Compound  Case  Method  Result
Cl/Si(111)  reaction GeH2(g) + Cl* → GeH2Cl* (insertion in a surface bond) at a surface Si atom, periodic cell with a 1.15 nm² cross section  r2SCAN+rVV10  length of the new germanium–silicon bond in the reaction product 2.44 Å; length of the new germanium–chlorine bond in the reaction product 2.16 Å
otherwise H-covered 3C-SiC(001)-2×1  reaction GeH4(g) → GeH3* + H* (dissociative adsorption) at the two atoms of one dimer (bare Si and bare Si), 1.52 nm² cell  r2SCAN+rVV10  r(Ge-Si), bond formed, in the product geometry 2.40 Å; r(H-Si), bond formed, in the product geometry 1.49 Å